Simulation summary

crystal  case  method  remark  smallest bonded N–C distance [Å]  longest N–C bond length [Å]  r(N-Si) [Å]  N–Ga bond length to the surface [Å]  z − z(top heavy atom of the adsorbate-free surface) [Å]
β-Ga2O3 (010) surface without adsorbates  N atom (in C6H16NSi; bonded to 2 C and Si, and to Ga of the surface) of reacted SiH3(NiPr2) (split into C6H16NSi (on Ga and O) and H (on Ga)), θ = 0.73 nm⁻²  r²SCAN+rVV10  the surface is metastable, as it has a lower form; other products may be lower  1.51  1.52  2.07  2.00  1.8